Computed values

r2SCAN predicts that YRh2Ga [R-3m] has an average volume per atom of 17.2 A^3/atom.